According to HSE12, P substituting for O (next to 2 Ta) in Ca2Ta2O7 (Fd-3m) (1 in 28) has a calculated max. energy gap near EF of 1.632 eV, a calculated highest occupied to lowest unoccupied eigenvalue gap of 1.632 eV, a net magnetic moment of the simulation cell (spin only) of 1 μ_B and a largest atomic spin magnetic moment of 0.471 μ_B. At the HISS level, the (110) surface of Ca2Zn3Ge (Pmc21) (11.4 Å film) shows a work function of 4.36 eV.